DFT results

Compound & Symmetry & Functional & Average volume per atom [Å³ per atom] \\
\hline
HgGa2S2 & C2/m & r²SCAN+rVV10 & 22.7 \\
CaPb2IrO6 & P21/c & r2SCAN & 13.9 \\
SrMo2O5 & R3m & r2SCAN & 12.0 \\
SnSiO4 & I41/amd & r²SCAN+rVV10 & 10.5 \\
Th11Os14Ta4B2O20 & P4/mmm & r2SCAN & 14.8 \\
LiCd2GaTe4 & I-42m & r²SCAN+rVV10 & 32.0 \\
Sc2Pd4GaGe & P4/mmm & r2SCAN & 15.9 \\
Bi2IrTe5 & P2/m & r²SCAN+rVV10 & 31.2 \\
HfSnN2 & R3m & r2SCAN & 16.2 \\
Ag2Nb2S5 & P-3m1 & r²SCAN+rVV10 & 19.0 \\
Ni3Mo8N12 & P-31m & r2SCAN & 9.9 \\
Co2SnGe & P-6m2 & r2SCAN & 15.1 \\